First-principles data

Crystal  Space group  System  Method  Remark  Result
(11-20)-oriented YSc2S3 surface  No. 164  t_film = 7.4 Å  PBEsol  -  surface energy 1.14 J m⁻²
ordered W0.5Mo0.5Se1.5Te0.5  No. 164  iodine incorporated on the tellurium sublattice (ITe), 1/8 substitution  HSE06+D3(BJ)  doubtful: it includes the strain energy of another functional's geometry  substitutional energy 1.13 eV
(10-11)-oriented Hf2S surface  No. 194  t_film = 11.2 Å  vdW-DF-cx  -  electronic DOS in a window of about ±0.2 eV centered on the Fermi energy 0.678 states/eV per atom
VW3O8  Immm  -  PBEsol  -  atomic volume 10.7 Å^3/atom
Cu2B2SSe3  C2  Te substituting for S, 1 in 4  PET-OMat-S (machine-learned potential)  -  substitutional energy 1.34 eV
(100)-oriented FrTl2Cl3 surface  No. 139  t_film = 9.4 Å  PBEsol  -  surface energy 0.12 J m⁻²
Cs4Cu2SbBi  Amm2  Zn substituting for Cu, 1 in 8  HSE06  doubtful: it includes the strain energy of another functional's geometry  substitutional energy 0.56 eV
Rb2ZnP2Se6  P-1  neutral Se vacancy (site 3 of 6), 44-atom cell  PBEsol  -  avg. 1NN radial relaxation around the defect (+ outward, − inward) 0.093 Å; maximum host-atom displacement Δr_max 0.498 Å
BaVRuO6  P312  -  r2SCAN+D3(BJ)-ATM  not the ground state  harmonic mean of the directional hole effective masses 1.201 m0; maximum local spin moment 1.716 μB
AlSiO3  No. 162  -  HISS  -  theoretical smallest valence-to-conduction band gap at the same k-point 8.033 eV
TiIrZn2  F-43m  (110) surface, 12.9 Å film  r2SCAN  doubtful: the cells may differ in a second way, such as a distortion that only some of them made, so their differences needn't come from the stated change  electronic DOS in a window of about ±0.2 eV centered on the Fermi energy 0.575 states/eV per atom
(010)-oriented Ga3NPSb surface  No. 8  t_film = 7.5 Å  r2SCAN  -  average nearest-neighbor distance ⟨d_NN⟩ 2.103 Å; film thickness (nucleus to nucleus) 6.806 Å; separation of the closest pair of atoms 1.858 Å
ordered Pb2MgGeSe0.5S3.5  No. 42  -  r2SCAN  -  atomic volume 23.2 Å^3/atom
(100)-oriented BaCdBiF surface  No. 129  t_film = 6.9 Å  GAM  -  E_vac − E_CBM 2.74 eV
La2Ni4SbAs3  P-4m2  Si substituting for Sb, 1 in 4  PBEsol  -  substitutional energy -0.74 eV
Sc6In2N  Fm-3m  (111) surface, 15.4 Å film  HISS  doubtful: it includes the strain energy of another functional's geometry  surface energy 1.18 J m⁻²
ordered In0.8Al0.2P0.4As0.6  No. 8  -  r2SCAN+D4+SOC  -  theoretical smallest valence-to-conduction band gap at the same k-point 0.771 eV
Ag3InTiSe4  No. 215  neutral silver-on-titanium antisite defect (AgTi), supercell size: 36 atoms  HSE06  -  theoretical widest band gap in the vicinity of the Fermi level 1.082 eV; theoretical energy separation between the highest filled and lowest empty states 0.618 eV; total spin magnetic moment of the cell 3 μB; maximum local spin moment 0.209 μB
(100)-oriented Li2PbGeSe4 surface  No. 121  t_film = 3.4 Å  HSE06  -  average nearest-neighbor distance ⟨d_NN⟩ 2.490 Å; film thickness (nucleus to nucleus) 2.504 Å; separation of the closest pair of atoms 2.384 Å
(110)-oriented ZnBr2 surface  No. 122  t_film = 6.1 Å  HSE06  -  VBM depth below vacuum 7.99 eV
LaZnAl  No. 129  yttrium incorporated on the lanthanum sublattice (YLa), 12.5% Y-doped  r2SCAN  -  electronic DOS in a window of about ±0.4 eV centered on the Fermi energy 0.708 states/eV per atom
(110)-oriented Mg2CuAl surface  No. 99  t_film = 6.4 Å  HSE06  -  theoretical E_g 0.00 eV
Nb2Co3Al  P63/mmc  (10-10) surface, 8.4 Å film  HSEsol  -  workfunction 4.36 eV
(001)-oriented AuSn4Sb surface  No. 15  t_film = 11.8 Å  PBEsol  -  average nearest-neighbor distance ⟨d_NN⟩ 2.826 Å; film thickness (nucleus to nucleus) 10.40 Å; separation of the closest pair of atoms 2.759 Å
(010)-oriented ordered Cd0.75Hg0.25S0.75Se0.25 surface  No. 8  t_film = 8.4 Å  HSE06  -  E_vac − E_CBM 4.10 eV
NdRuAsO  P4/nmm  -  PBEsol  -  atomic volume 16.6 Å^3/atom
W2MoAl3N6  P3m1  neutral Al vacancy (site 2 of 3), 48-atom cell, from the pure elements  PET-OMat-S (machine-learned potential)  -  formation energy 6.67 eV
Sc3Ru2Au  P4/mmm  neutral Au-on-Ru antisite, 24-atom cell  HSE12s  -  electronic DOS in a window of about ±0.4 eV centered on the Fermi energy 0.378 states/eV per atom
LiC2H3O5  No. 1  nitrogen incorporated on the oxygen sublattice (NO) (site 4 of 5), 1/20 substitution  PBEsol  -  total spin magnetic moment of the cell 1 μB; maximum local spin moment 0.152 μB
LiZrRhSn  No. 216  neutral missing rhodium atom (VRh), supercell size: 32 atoms  r2SCAN+D3(BJ)  -  total spin magnetic moment of the cell 1 μB; maximum local spin moment 0.069 μB
Sr8In2P  No. 2  neutral missing strontium atom (VSr) (6-fold site), supercell size: 33 atoms  PBEsol  -  electronic DOS in a window of about ±0.4 eV centered on the Fermi energy 0.922 states/eV per atom
ThS2  No. 225  -  r2SCAN  -  a 6.680 Å